Simulation summary

## MnP-type NiSi(010) under a monolayer of hexagonal BN, 114 Å² surface cell
r2SCAN + Boltzmann transport results
remark: this method missed its lab check on pure metals
non-specularity 1 − p of electron scattering (0 if specular): 0.392
⟨Δρ·d⟩ per surface, average over current directions, thick film: 8.51 μΩ cm nm
resistivity increase due to surface scattering times film thickness, per surface, for thick films carrying current along [100]: 5.27 μΩ cm nm
resistivity increase due to surface scattering times film thickness, per surface, for thick films carrying current along [001]: 11.74 μΩ cm nm

## fcc Cu(111) roughened by a half-monolayer strip of its own atoms between two straight steps, steps about 13.1 Å apart, 66 Å² surface cell
r2SCAN + Boltzmann transport results
remark: this method missed its lab check
non-specularity 1 − p of electron scattering (0 if specular): 0.348
⟨Δρ·d⟩ per surface, average over current directions, thick film: 4.05 μΩ cm nm
thickness times the resistivity added by one surface of a thick film, for [10$\bar{1}$] current running along the steps: 2.57 μΩ cm nm
per-surface coefficient of the 1/thickness term in thick-film resistivity along [1$\bar{2}$1], across the steps: 5.53 μΩ cm nm

## Si-terminated fluorite CoSi2(111) with an ordered adlayer of one H atom per primitive surface cell, surface termination: first layer 0.77 Å above second layer ((Co)), primitive in-plane cell
r2SCAN + Boltzmann transport results
remark: this method missed its lab check on pure metals; the layer's order was imposed; the layer has no moiré or disorder to scatter from
non-specularity 1 − p of electron scattering (0 if specular): 0.308
one surface's contribution to (ρ − ρ$_{0}$)d in a thick film: 5.82 μΩ cm nm

## (110) face of RuAl in the CsCl structure carrying 0.25 monolayer of its constituent atoms distributed randomly over lattice sites, averaged over 2 independent structures, in-plane cell area 101 Å²
LAK + Boltzmann transport results
remark: the same calculation in r2SCAN missed its lab check on pure metals
non-specularity 1 − p of electron scattering (0 if specular): 0.733
⟨Δρ·d⟩ per surface, average over current directions, thick film: 8.03 μΩ cm nm
resistivity increase due to surface scattering times film thickness, per surface, for thick films carrying current along [001]: 4.31 μΩ cm nm
resistivity increase due to surface scattering times film thickness, per surface, for thick films carrying current along [1$\bar{1}$0]: 11.75 μΩ cm nm